Computed values

compound	symmetry	functional	superconducting Tc (mu* = 0.10) [K]	superconducting Tc (mu* = 0.16) [K]
Ti₃N	P6₃22	r²SCAN	0.00	0.00